First-principles data

Formula	Symmetry	System	Method	Result
V2O11S2	C2/c, #15	-	r2SCAN	heat of formation -1.9 eV/atom
Sc2Sn2O7	Pmmn	(201) surface	r2SCAN+rVV10	E_surf 1.1 J m⁻²